[rMS-RPBEl] Pt₅Cu₃ in R-3m, neutral Cu vacancy defect (Vac_Cu), calculated in a cell of 32 atoms: density of states within about 0.4 eV of the Fermi level = 0.818 states/eV per atom
[GGA-PBEsol] ReAl₁₂ in Im-3: density of states within about 0.4 eV of the Fermi level = 0.247 states/eV per atom